Simulation summary

LAK on r²SCAN geometries run on underdense amorphous InGaZnO4 of density 4.75 g/cm³, In atom (neighbours O at 2.08, 2.13 and 2.15 Å; H at 2.19 Å; nearest metal Zn at 3.00 Å; 1.81 Å from the defect) with the most spin in its sphere at an O vacancy holding one H (charge 0; as H on metal; the missing O was bonded to 1 In, 1 Ga and 1 Zn; nearest metals In at 1.8 Å, Zn at 2.0 Å, Ga at 2.3 Å, In at 3.7 Å and Zn at 4.1 Å) (remark: not checked against measurements; a learned potential made the glass; the isotropic part lacks core polarization; this form is never the stable one in HSE06) finished: ¹¹⁵In Fermi contact hyperfine coupling = 4501 MHz, principal value of A(¹¹⁵In) with the smallest magnitude = 4420 MHz, ¹¹⁵In A-tensor principal value (middle by absolute value) = 4435 MHz, principal value of A(¹¹⁵In) with the largest magnitude = 4648 MHz